DFT results

crystal, symmetry, case, theory, work function Φ [eV]
Y4Se2S, R-3m, "(10-11) surface, ending in Se over Y and S", r2SCAN+rVV10, 3.4
W7Ta, "P4/mmm, #123", "(101) surface, TaW-terminated, with 2 W beneath", r²SCAN, 3.9
InBa3O, "Pm-3m, #221", "(110) surface, terminated by half a plane of Ba, with BaInO beneath", r2SCAN+rVV10, 2.2
Pd3Te2, "R32, #155", "(11-20) surface, terminated by half a plane of Pd, with 2 Pd beneath", r²SCAN, 4.8
CuHfGe, "Pnma, #62", "(100) surface, terminated by half a plane of Hf, with Hf beneath", r²SCAN, 3.5
TbMgCo4, F-43m, "(111) surface, ending in half a plane of Co over Tb", r²SCAN, 2.7
PdRhNb6, "Pm-3, #200", "(100) surface, Nb-terminated, with Nb2Pd beneath", r²SCAN, 3.8
Zn6Pr2Ge3, "P-62m, #189", "(11-21) surface, terminated by half a plane of Zn, with 4 Zn beneath", r²SCAN, 4.0
Zn5La, "P6/mmm, #191", "(10-11) surface, terminated by half a plane of Zn, with Zn and Zn beneath", r²SCAN, 4.2
Ta5Ge3, "I4/mcm, #140", "(101) surface, terminated by half a plane of Ta, with Ge, Ta, Ge, Ta, Ge and 3 Ta beneath", r²SCAN, 3.8
Ag2CrO2, P-3m1, "(01-11) surface, ending in O over Ag", r²SCAN, 4.5
IrSb2, "P2_1/c, #14", "(100) surface, Sb-terminated, with Ir beneath", r²SCAN, 4.8